| formula | space group | case | method | remark | result | experiment |
|---|---|---|---|---|---|---|
| SnO2 (tin dioxide) | No. 62 | - | PBEsol | - | E_form -1.64 eV per atom | SnO2 (rutile, P42/mnm): formation enthalpy -2.006 eV/atom |
| ordered Ga0.5Al0.5As0.5Sb0.5(010) | No. 26 | 21.6 Å slab | WC | doubtful: it includes the strain energy of another functional's geometry | specific surface energy 0.50 J m⁻² | - |
| ordered In0.75Ga0.25Se0.75S0.25 | - | neutral Se vacancy (V_Se) (site 3 of 3) in a sheet, simulation box of 32 atoms | r2SCAN | doubtful | ionisation energy 5.81 eV | - |
| CsRbHg3Sn2S8 | No. 1 | - | PBEsol | - | Hill-averaged shear modulus GH 7.48 GPa; VRH-averaged elastic modulus E 19.54 GPa; highest Γ-point phonon frequency of the simulation cell 343.8 1/cm; energy of mixing ΔE_mix (reference states: Cs2Hg3Sn2S8 and Rb2Hg3Sn2S8, both in space group P-1) 0.490 meV/atom; Hill-averaged Poisson ratio 0.306; longitudinal acoustic velocity (polycrystalline average) 2.292 km s⁻¹ | - |
| Sc6GeS5(010) | No. 12 | 16.5 Å slab | HSE12s | doubtful: it includes the strain energy of another functional's geometry | specific surface energy 1.03 J m⁻² | - |
| ScZn3InO6 | No. 160 | - | PBEsol | - | calculated largest energy gap near the Fermi level 1.317 eV; calculated energy gap between occupied and unoccupied states 1.317 eV | - |
| SrMgGa4 | No. 187 | - | HISS | - | calculated energy gap 0.00 eV | - |
| Mg3CrN4 | No. 31 | - | HSE06 | - | calculated largest energy gap near the Fermi level 2.984 eV; calculated energy gap between occupied and unoccupied states 2.984 eV | - |
| Al3B5N5P3 | No. 8 | 2D slab, 1 ML | LDA | doubtful | electron affinity 4.27 eV | - |
| Ra2TeF2 | No. 139 | - | HSE06 | - | cell length a 4.489 Å; unit-cell parameter c 14.49 Å; density 7.026 g/cc; average nearest-neighbor distance ⟨dNN⟩ 2.945 Å; shortest interatomic distance 2.735 Å | - |
| Mg3V2O8 (magnesium orthovanadate) | No. 64 | S-on-O substitution (S_O) (site 1 of 3), on 1 of 16 sublattice sites | r2SCAN | - | cell length a 6.108 Å; b lattice parameter 11.68 Å; unit-cell parameter c 8.556 Å; average nearest-neighbor distance at the doped site 2.132 Å; atomic volume change ΔΩ/Ω0 6.712 % | - |
| Ca8PdAu5Zn2 | No. 42 | - | MACE-MPA-0 (machine-learned potential) | - | speed of sound (shear waves, polycrystal) 1.744 km s⁻¹; Debye temperature derived from elastic moduli 196.5 K | - |
| La2Cu2O5 | No. 55 | - | PBEsol+DMFT | - | max. long-lived d moment (PM state) 0.777 μB; largest instantaneous d-electron local moment 0.920 μB | - |
| SrCuP | No. 187 | neutral P vacancy (V_P), supercell size: 24 atoms, reference: pure elements | MS-PBEl | doubtful: it includes the strain energy of another functional's geometry | formation energy 3.37 eV | - |
| Zn2NI(001) | No. 62 | 11.8 Å slab | HSE06 | - | ionisation energy 6.70 eV | - |
| ordered InP0.25As0.25Sb0.5(11-20) | No. 156 | 6.6 Å slab | PBEsol | - | ionisation energy 5.04 eV | - |
| wurtzstannite copper zinc germanium sulfide | - | Cd-on-Cu substitution (Cd_Cu), on 1 of 8 sublattice sites | HSE06 | - | calculated largest energy gap near the Fermi level 1.418 eV; calculated energy gap between occupied and unoccupied states 0.000 eV | undoped Cu2ZnGeS4 (orthorhombic, Pmn21): band gap 2.0 eV |
| Ti2Mo2N3(100) | No. 139 | 8.4 Å slab | HSE06 | - | electronic density of states near the Fermi level (within about 0.2 eV) 0.313 states/eV per atom | - |
| Heusler LiNi2Ge | - | Au-on-Ni substitution (Au_Ni), on 1 of 16 sublattice sites | AM05 | - | electronic density of states near the Fermi level (within about 0.4 eV) 0.581 states/eV per atom | - |
| Hf2Ta3Ge4 | No. 14 | neutral Ge-on-Ta antisite (Ge_Ta) (14-fold site), supercell size: 36 atoms, reference: pure elements | PET-OMat-S (machine-learned potential) | - | formation energy 3.96 eV | - |
| Sc2Te(100) | No. 12 | 7.5 Å slab | PBEsol | - | WF 3.57 eV | - |
| CoNiCu3Al5(110) | No. 99 | 6.2 Å slab | HSE06 | - | net magnetization 0.12 μB/atom | - |
| TaNb2VN4(11-20) | No. 187 | 5.8 Å slab | r2SCAN | doubtful: it includes the strain energy of another functional's geometry | specific surface energy 3.01 J m⁻² | - |
| Mg6ZnAl | No. 12 | neutral Mg-on-Al antisite (Mg_Al), simulation box of 32 atoms | mBEEF | - | electronic density of states near the Fermi level (within about 0.4 eV) 0.382 states/eV per atom | - |
| RuAgBi2O6 | R3 | neutral O vacancy (site 1 of 2), 30-atom cell, from the pure elements | SevenNet-0 (machine-learned potential) | - | formation energy 2.31 eV | - |
| Pt2S3Se | P2/m | sheet, 1 layer | rMS-RPBEl | - | calculated Eg (direct) 2.002 eV | - |
| ordered Cd0.25Hg0.75Te | No. 115 | Zn-on-Hg substitution (Zn_Hg) (site 2 of 2), on 1 of 12 sublattice sites | PET-OMAD-S+D3(BJ) (machine-learned potential) | - | ΔE_sub -0.49 eV | - |
| TaRuP | No. 62 | - | HSE06 | - | electronic density of states near the Fermi level (within about 0.4 eV) 0.198 states/eV per atom | - |
| Sc2Mn3Ge(10-10) | No. 194 | 12.7 Å slab | HSE06 | doubtful: it includes the strain energy of another functional's geometry | specific surface energy -1.48 J m⁻² | - |
| Sr2CaAsPO8 | R3m | - | PBEsol | doubtful: the cell and its end members may not have kept one structure | energy of mixing ΔE_mix (reference states: Sr2CaP2O8 and Sr2CaAs2O8, both in space group R-3m) 9.523 meV/atom | - |
| TiCoRhAl | No. 119 | - | optB88-vdW | - | net magnetization 0.22 μB/atom | - |
| Ti16Cu2Ag9 | No. 12 | near configuration | HSE06 | doubtful: it includes the strain energy of another functional's geometry | defect pairing energy (negative when pairing is favourable) -0.034 eV | - |